First-principles data

BaPt4Al4 (I4/m), (001) surface, 9.2 Å film
functional: PET-MAD-S 1.6 (machine-learned potential)
surface energy γ: 1.24 J m-2

TiAgZnIn (P4mm, no. 99)
functional: HSE06
mean density of states in a window of roughly ±0.2 eV centred on E_F: 0.407 states/eV per atom
average electron speed at the Fermi level: 5.116 10⁵ m/s

Y8IrZn2 (C2/m), (110) surface, 14.5 Å film
functional: N12
work function: 2.80 eV

Sc6BiSe3(010) slab (P21/m, no. 11), 5.8 Å thick film
functional: HSE06
mean density of states in a window of roughly ±0.2 eV centred on E_F: 0.555 states/eV per atom

BeCd3Zn2Te6 (P1, no. 1), Cd_Te (q = 0) (site 4 of 6), pure-element reservoirs, 24-atom supercell
functional: HSE06
remark: doubtful: it includes the strain energy of another functional's geometry
energy of formation: 3.56 eV

BaCu2Si(10-10) slab (P63/mmc, no. 194), 7.2 Å thick film
functional: r2SCAN
work function: 2.66 eV

ordered Ca3Ga0.5Al0.5 (I4/mmm, no. 139)
functional: MACE-MPA-0 (machine-learned potential)
E_form: -0.17 eV/atom

Ba6Ni5O15 (R32, no. 155), v_Ba (q = 0) (8-fold site), 26-atom simulation cell
functional: PBEsol+U
net spin magnetization integrated over the cell: 2 μB
maximum local spin moment: 1.543 μB

La7In (Fm-3m, no. 225)
functional: r2SCAN
mean density of states in a window of roughly ±0.4 eV centred on E_F: 1.381 states/eV per atom

MnGa2SbO8 (Cmmm, no. 65), Si_Ga, 1 out of 4
functional: HSE06
net spin magnetization integrated over the cell: 5 μB
maximum local spin moment: 2.937 μB

VWIr2 (P4/mmm, no. 123)
functional: r²SCAN+D3(BJ)+SOC
mean density of states in a window of roughly ±0.4 eV centred on E_F: 0.749 states/eV per atom

calcite-type TiBO3 (R-3c, no. 167), v_O (q = 0), 40-atom simulation cell
functional: r2SCAN
spin polarization P close to the Fermi level: 99.00 %
net spin magnetization integrated over the cell: 8 μB
maximum local spin moment: 0.823 μB